pyrophanite (MnTiO3) [R-3], neutral O vacancy | r²SCAN | total magnetic moment difference (cell with one vacancy minus perfect cell) 0.00 μB
Nb₅Si₄(110) surface [P4₁2₁2] | r²SCAN | vacuum work function 4.55 eV
In₃₁LuS₁₆Se₃₂ [Cm] | HSEsol | cell volume per atom 33.1 Å³/atom
Sr2Al2SiO7 [P21] | r²SCAN | shear modulus μ 57 GPa | elastic modulus (E) 144 GPa